Computed values

We ran r2SCAN+rVV10 on SF6 adsorbed on hydroxylated monoclinic HfO2(001), with 7.6 bridging OH per nm² (coverage 0.95 per nm², intact) and found that its d_min(F_ads-Hf_surf) is 2.93 Å and its largest Δr(S–F) upon adsorption is 0.027 Å.